Calculated properties

formula & theory & interlayer distance at the interface [Å] \\
\hline
NiAl(110) on ZrO2(210) (polar orthorhombic hafnia structure) & r2SCAN+rVV10 & 1.82 \\